DFT results

MoO(SO4) (space group P-1) / HSE / κ-weighted median phonon MFP (HSE06, BTE, 300 K) 41.2 nm / HSE06-BTE ratio of four-phonon to total scattering for heat-conducting modes at room temperature 33.7 %
Cu5ZnO8 (space group I-4m2) / HSE / κ-weighted median phonon MFP (HSE06, BTE, 300 K) 61.3 nm / HSE06-BTE ratio of four-phonon to total scattering for heat-conducting modes at room temperature 6.3 % / relative increase in HSE06 κph at room temperature with all elements monoisotopic 1.4 %
Tl2PbVO4 (space group Pnma) / HSE / κ-weighted median phonon MFP (HSE06, BTE, 300 K) 4.5 nm / HSE06-BTE ratio of four-phonon to total scattering for heat-conducting modes at room temperature 21.9 %
LiPtAsO5 (space group C2/c) / HSE / κ-weighted median phonon MFP (HSE06, BTE, 300 K) 80.7 nm / Tr(κL)/3 of the isotope-pure crystal at room temperature from the phonon Boltzmann equation with HSE06 23.48 W/m·K / HSE06-BTE ratio of four-phonon to total scattering for heat-conducting modes at room temperature 3.7 %
LiAlGe2Si5As2 (space group C2/m) / HSE / κ-weighted median phonon MFP (HSE06, BTE, 300 K) 86.1 nm / Tr(κL)/3 of the isotope-pure crystal at room temperature from the phonon Boltzmann equation with HSE06 11.17 W/m·K / HSE06-BTE ratio of four-phonon to total scattering for heat-conducting modes at room temperature 14.9 %
BaGe4O9 (space group P321) / HSE / κ-weighted median phonon MFP (HSE06, BTE, 300 K) 14.8 nm / HSE06-BTE ratio of four-phonon to total scattering for heat-conducting modes at room temperature 10.1 %
KGa3Al2SnP6 (space group P63mc) / HSE / κ-weighted median phonon MFP (HSE06, BTE, 300 K) 48.2 nm / Tr(κL)/3 of the isotope-pure crystal at room temperature from the phonon Boltzmann equation with HSE06 12.49 W/m·K / HSE06-BTE ratio of four-phonon to total scattering for heat-conducting modes at room temperature 12.4 %
Ca5Al6O14 (space group Cmc21) / HSE / κ-weighted median phonon MFP (HSE06, BTE, 300 K) 24.1 nm / HSE06-BTE ratio of four-phonon to total scattering for heat-conducting modes at room temperature 14.5 %